Within PET-OMat-S+D3(BJ) (machine-learned potential), WSeS (space group P-3m1) ([1-100] axis strained uniaxially by -1.2%) is found to have an energy relative to the unstrained cell of 1.748 meV/atom and a uniaxial stress, positive in tension of -2.487 GPa.

GaInAsSb (space group C2/m) was studied in LDA, where its density of states within about 0.2 eV of the Fermi level equals 0.371 states/eV per atom and its mean Fermi velocity equals 10.52 10⁵ m/s.

MgAl (space group R-3m) was studied in WC, where its density of states within about 0.2 eV of the Fermi level equals 0.415 states/eV per atom and its mean Fermi velocity equals 11.80 10⁵ m/s.

HfGe5N8 (space group I-4) was studied in PBE, where its calculated band gap equals 1.49 eV.